We ran r2SCAN+rVV10 on Ca2In2N in R-3m, No. 166 and found that its mean atomic volume is 23 A^3/atom.